| Formula | Case | Functional | Remark | Result |
|---|---|---|---|---|
| baddeleyite-type hafnia | Sc–Y complex (ScHf–YHf), charge 0, atom: O with 1 O at 1.49 Å, 1 Sc at 2.11 Å and 1 Hf at 2.21 Å, 2.1 Å from the defect | HSE06 ΔSCF on r²SCAN geometries | such values missed their lab check | O 1s core-level shift relative to the same site in the perfect crystal 2.62 eV; O 1s core-level binding energy shift relative to the average over O sites in the perfect crystal 2.36 eV |
| Al₂O₃ on In₀.₅Ga₀.₅As(001) with cation termination | O atom (bonded to 2 Al at 1.74 Å and 1 In at 2.17 Å; 3.9 Å from the defect's centre; 1.3 Å into the amorphous Al2O3 from the interface) at a Ga dangling bond (backed by two As and one O) with added Cl (charge 0; 0.1 Å into the In0.5Ga0.5As from the interface) in a stack | PBEsol ΔSCF on HSE06 geometries | atoms' shifts narrowly missed their lab check; one small model of the interface; the alloy is an ordered stand-in | O 1s CLS vs. the same atom with the defect absent -0.15 eV; O 1s chemical shift due to initial-state effects, relative to the same atom in the defect-free system -0.19 eV; final-state (screening) contribution to the O 1s binding energy shift relative to the same atom in the defect-free structure 0.04 eV |
| a-InGaZnO (In:Ga:Zn = 4:1:1) | O atom (neighbours In at 2.09 Å (which has 6 O), In at 2.13 Å (6 O), In at 2.13 Å (6 O); 2.45 Å from the defect) at an O vacancy holding one H (charge -1; as H on metal; the missing O was bonded to 4 In; nearest metals In at 1.6 Å, In at 2.0 Å, In at 2.3 Å, In at 2.7 Å and In at 3.8 Å) | LAK ΔSCF on r²SCAN geometries | not checked against measurements; a learned potential made the glass; it may ionize in a larger cell; metals trap two of the electrons, and in HSE06 such forms are almost never as stable as charge +1; without the cell's charged background, about 0.2 eV higher per unit of positive charge | core-electron binding energy shift ΔCEBE of O 1s from the O mean in the defect-free film -0.82 eV |
| silicon (100) surface (2×1) whose dimers each carry one hydrogen atom and one OH group, with all the groups on the same side of the row | O atom (in a molecule with no bond to the surface; bonded to C; accepting an H bond from O) of intact adsorbed CF3COOH, surface concentration Γ = 0.85 nm⁻² | PBEsol ΔSCF on r²SCAN+rVV10 geometries | not checked against measurements; the surface is metastable, as it has a lower form; at best metastable, as a reacted form is lower; less sure, as electrons probably drifted into a level that the hole pulls down | O 1s binding energy shift relative to O bonded to C in gas-phase CF₃COOH -2.12 eV |
| amorphous Ga-Zn-O with Ga:Zn = 1:2 | O atom (neighbours Zn at 1.93 Å (which has 4 O), Zn at 1.97 Å (4 O), Zn at 2.14 Å (5 O), Zn at 2.24 Å (4 O); 2.74 Å from the defect) at interstitial H (charge -1; as H on metal; nearest metals Zn at 1.6 Å, Zn at 1.7 Å, Zn at 2.3 Å, Zn at 2.5 Å and Ga at 2.9 Å) | r²SCAN ΔSCF | not checked against measurements; a learned potential made the glass; usually not the lowest form at this charge; without the cell's charged background, about 0.2 eV higher per unit of positive charge | core-electron binding energy shift ΔCEBE of O 1s from the O mean in the defect-free film -1.01 eV |
| amorphous In-Ga-O with In:Ga = 3:1 | O atom (of those within 4 Å) whose 1s level changes most at an O vacancy (charge 0) | r²SCAN ΔSCF | not checked against measurements; a learned potential made the glass; some sites may ionize in a larger cell; some sites aren't minima in HSE06; some sites include a lasting rearrangement of the glass | relative O 1s binding energy (O mean in the defect-free film set to zero), mean across the 3 sites with 3 In + 1 Ga coordination 0.45 eV; O 1s core-level shift (CLS) averaged over the 5 sites with 4 In as bonded neighbours and referenced to the mean O binding energy in the defect-free film 0.05 eV; relative O 1s binding energy (O mean in the defect-free film set to zero), mean across the 3 sites with 1 In + 2 Ga coordination 0.15 eV |
| amorphous Ga-Zn oxide (Ga:Zn = 2:1) | O atom (neighbours Ga at 1.85 Å (which has 4 O), Ga at 1.87 Å (4 O), Ga at 1.97 Å (5 O)) (the lower in initial-state shift of 2 such), defect-free, quenched sample 3 | r²SCAN ΔSCF | not checked against measurements; a learned potential made the glass | core-electron binding energy shift ΔCEBE of O 1s from the O mean in the defect-free film 0.28 eV |
| amorphous Ga₂O₃ | O atom (of a hydroxyl; neighbours Ga at 1.88 Å (which has 4 O), Ga at 1.92 Å (4 O); H at 0.976 Å; 0.98 Å from the defect) at an O vacancy holding two H (charge +2; as one H on metal and a hydroxyl; the missing O was bonded to 3 Ga; nearest metals Ga at 1.8 Å, Ga at 1.9 Å, Ga at 2.3 Å, Ga at 3.0 Å and Ga at 3.7 Å) | LAK ΔSCF on r²SCAN geometries | a learned potential made the glass; without the cell's charged background, about 0.2 eV higher per unit of positive charge | core-electron binding energy shift ΔCEBE of O 1s from the O mean in the defect-free film 2.17 eV |
| bare a-Al₂O₃ | O atom (bonded to H and C, and to Al of the surface) of intact adsorbed MeOH, surface concentration Γ = 0.90 nm⁻² | r²SCAN ΔSCF on r²SCAN+rVV10 geometries | not checked against measurements; one small patch, and a learned potential made the glass; at best metastable, as a reacted form is lower | chemical shift ΔEb of the O 1s binding energy relative to O bound to H and C in gaseous methyl alcohol 1.94 eV; initial-state part of the O 1s shift (relative to O bonded to H and C in gaseous MeOH) 3.45 eV; final-state (screening) part of the O 1s shift (relative to O bonded to H and C in gaseous MeOH) -1.51 eV |
| non-crystalline Al₂O₃ layer over a non-crystalline InGa₃Zn₂O₈ underlayer | O atom (bonded to 2 Al at 1.76 to 1.78 Å and 1 Ga at 1.85 Å; 2.0 Å from the defect's centre; 0.5 Å into the amorphous Al2O3 from the interface) at an O vacancy (charge +2; 1.9 Å into the amorphous Al2O3 from the interface) in a stack | PBEsol ΔSCF on HSE06 geometries | atoms' shifts narrowly missed their lab check; one small model of the interface | O 1s CLS vs. the same atom with the defect absent 0.91 eV; O 1s chemical shift due to initial-state effects, relative to the same atom in the defect-free system 0.92 eV; final-state (screening) contribution to the O 1s binding energy shift relative to the same atom in the defect-free structure -0.01 eV |
| bare (110)-oriented tungsten surface | O atom (in CO; bonded to C, and to 2 W of the surface) of reacted COS (split into CO (on W) and S (on W)), surface concentration Γ = 0.88 nm⁻² | PBEsol ΔSCF on r²SCAN+rVV10 geometries | not checked against measurements; other products may be lower | ΔBE(O 1s) vs. O bonded to C in COS(g) (adsorbate-free surface work function Φ added) -3.61 eV |
| amorphous HfO₂ film on a monolayer of WSe₂ | O atom (bonded to 3 Hf at 2.04 to 2.16 Å; 3.1 Å from the defect's centre; 6.1 Å into the amorphous HfO2 from the other interface) at an O vacancy (charge 0; 6.4 Å into the amorphous HfO2 from the interface) in a stack | HSE06 ΔSCF on HSE06+D3(BJ) geometries | atoms' shifts narrowly missed their lab check; one small model of the interface | O 1s chemical shift from the average binding energy in the bulk-like region of the amorphous HfO₂ in the absence of the defect -0.07 eV |
| a-InGaZnO (In:Ga:Zn = 1:4:1) | O atom (neighbours Ga at 1.85 Å (which has 3 O), Ga at 1.89 Å (4 O), Ga at 1.90 Å (5 O); 2.15 Å from the defect) at an O vacancy holding one H (charge +1; as H on metal; the missing O was bonded to 3 Ga; nearest metals Ga at 1.7 Å, Ga at 1.9 Å, Ga at 2.4 Å, Ga at 3.6 Å and Ga at 3.8 Å) | r²SCAN ΔSCF | not checked against measurements; a learned potential made the glass; without the cell's charged background, about 0.2 eV higher per unit of positive charge | core-electron binding energy shift ΔCEBE of O 1s from the O mean in the defect-free film 0.51 eV |
| a-InGaZnO (In:Ga:Zn = 1:1:4) | O atom (of those within 4 Å) whose 1s level changes most at an O vacancy holding two H (charge 0) | LAK ΔSCF on r²SCAN geometries | not checked against measurements; a learned potential made the glass; some sites include a lasting rearrangement of the glass | O 1s BE shift vs. the defect-free film's O mean (average of 6 sites) 0.09 eV; O 1s chemical shift with respect to the average O 1s binding energy in the defect-free film, lowest of 6 sites -0.41 eV; O 1s core-level binding energy shift relative to the O average in the defect-free film (maximum over 6 sites) 0.62 eV; site-to-site variation (1σ) in the O 1s core-level shift across 6 sites 0.38 eV |
| clean monoclinic ZrO₂(-111) surface | O atom (bonded to H and C, and to Zr of the surface; donating an H bond to O) of intact adsorbed EtCOOH, surface concentration Γ = 0.75 nm⁻² | HSE06 ΔSCF on r²SCAN+rVV10 geometries | not checked against measurements; at best metastable, as a reacted form is lower; a bond of the surface opens | core-level O 1s binding-energy shift (relative to O bonded to H and C in gaseous EtCOOH) -2.44 eV |
| amorphous Ga-Zn oxide (Ga:Zn = 5:1) | O atom (neighbours Ga at 1.80 Å (which has 4 O), Ga at 1.81 Å (4 O); 3.35 Å from the defect) at an O vacancy (charge 0; the missing O was bonded to 3 Ga; nearest metals Ga at 1.5 Å, Ga at 1.7 Å, Ga at 2.4 Å, Ga at 3.1 Å and Ga at 3.4 Å) | r²SCAN ΔSCF | not checked against measurements; a learned potential made the glass | core-electron binding energy shift ΔCEBE of O 1s from the O mean in the defect-free film -0.81 eV |
| amorphous In-Zn-O with In:Zn = 5:1 | O atom (neighbours Zn at 2.01 Å (which has 3 O), In at 2.05 Å (6 O), Zn at 2.09 Å (4 O), In at 2.18 Å (6 O); 2.76 Å from the defect) at an O vacancy (charge 0; the missing O was bonded to 1 In and 2 Zn; nearest metals Zn at 1.6 Å, Zn at 1.6 Å, In at 1.8 Å, In at 3.1 Å and In at 3.6 Å) | HSE06 ΔSCF on r²SCAN geometries | not checked against measurements; a learned potential made the glass | core-electron binding energy shift ΔCEBE of O 1s from the O mean in the defect-free film -0.10 eV |
| GaAs (gallium arsenide) | Ga–O complex (GaAs–OAs), charge -1, atom: O with 3 Ga at 2.01 to 2.03 Å, part of the defect | HSE06 ΔSCF on r²SCAN geometries | such values missed their lab check; one k-point can split like atoms by about 0.3 eV | O 1s core-level shift with respect to O_As in the +1 charge state -0.41 eV |
| a-InGaZnO (In:Ga:Zn = 10:1:1) | O atom (neighbours Ga at 1.86 Å (which has 4 O), In at 2.03 Å (5 O), In at 2.10 Å (6 O)), quenched structure 7, no defects | LAK ΔSCF on r²SCAN geometries | not checked against measurements; a learned potential made the glass | core-electron binding energy shift ΔCEBE of O 1s from the O mean in the defect-free film 0.20 eV |
| stack of HfO₂ (monoclinic, (010) orientation) between TiN(001) electrodes with its oxygen content raised by 7.5 atoms/nm² | O atom (bonded to 3 Hf at 2.06 to 2.17 Å; 2.7 Å from the defect's centre; 4.7 Å into the monoclinic HfO2(010) from the electrode's outer plane) at Ti on Hf's site (2.9 Å into the monoclinic HfO2(010) from the electrode's outer plane) in a stack | r²SCAN ΔSCF | atoms' shifts narrowly missed their lab check; one small model of the interface; the shift's zero is unsure by a few tenths of an eV | O 1s binding energy minus its mean over atoms 3 to 5.5 Å from the metal in monoclinic HfO₂(010) without the defect -0.38 eV |
| a-InGaZnO (In:Ga:Zn = 2:3:1) | O atom (neighbours Ga at 1.82 Å (which has 4 O), In at 2.13 Å (5 O), In at 2.15 Å (6 O); 3.06 Å from the defect) at interstitial H (charge -1; as H on metal; nearest metals In at 1.9 Å, In at 2.0 Å, Ga at 2.7 Å, In at 3.1 Å and Zn at 3.2 Å) | HSE06 ΔSCF on r²SCAN geometries | not checked against measurements; a learned potential made the glass; usually not the lowest form at this charge; includes a lasting rearrangement of the glass; without the cell's charged background, about 0.2 eV higher per unit of positive charge | core-electron binding energy shift ΔCEBE of O 1s from the O mean in the defect-free film -0.28 eV |
| bare AlN(10-10) surface | O atom (in C5H2F5O2; bonded to H and C, and to Al of the surface; donating an H bond to O) of reacted hexafluoroacetylacetone (enol) (split into C5H2F5O2 (on Al and N) and F (on Al)), surface concentration Γ = 1.08 nm⁻² | PBEsol ΔSCF on r²SCAN+rVV10 geometries | not checked against measurements; other products may be lower | O 1s core-level shift (CLS) vs. O bonded to H and C in gas-phase Hhfac -1.01 eV |
| a-InGaZnO (In:Ga:Zn = 5:1:6) | O atom (neighbours Zn at 1.87 Å (which has 4 O), In at 2.04 Å (5 O), In at 2.16 Å (6 O); 2.88 Å from the defect) at an O vacancy holding one H (charge -1; as H on metal; the missing O was bonded to 3 In and 1 Ga; nearest metals In at 2.2 Å, In at 2.6 Å, Ga at 2.7 Å, In at 2.8 Å and In at 3.3 Å) | r²SCAN ΔSCF | not checked against measurements; a learned potential made the glass; it may ionize in a larger cell; metals trap two of the electrons, and in HSE06 such forms are almost never as stable as charge +1; without the cell's charged background, about 0.2 eV higher per unit of positive charge | core-electron binding energy shift ΔCEBE of O 1s from the O mean in the defect-free film -1.09 eV |
| non-crystalline SiO₂ layer over a non-crystalline InGaZnO₄ underlayer | O atom (bonded to 1 Ga at 1.97 Å and 2 In at 2.10 to 2.11 Å; 2.4 Å from the defect's centre; 1.4 Å into the amorphous InGaZnO4 from the interface) at an O vacancy (charge +2; 2.2 Å into the amorphous InGaZnO4 from the interface) in a stack | r²SCAN ΔSCF on HSE06 geometries | atoms' shifts narrowly missed their lab check; one small model of the interface; includes a wider rearrangement of the stack; an unsure alignment; the defect has rebonded away from its first site | O 1s chemical shift from the average binding energy in the bulk-like region of the amorphous InGaZnO₄ in the absence of the defect 0.39 eV |